Computed values

[r2SCAN+rVV10] SnS-type GeSe monolayer, at -1% biaxial strain, uniform polarization reversal at fixed lattice, at the transition state (remark: not checked against measurements): d_min(Ge–Se) for Ge with CN = 5 = 2.47 angstrom, largest Ge–Se interatomic distance for Ge with 5 neighbours = 3.33 angstrom